Simulation summary

r2SCAN gives K7LiTe [P-6m2] a volume of 62 A^3/atom. r2SCAN predicts that Mo4TcSiB2 [Amm2, no. 38] has a G-modulus of 130 GPa and a modulus of elasticity in tension of 339 GPa.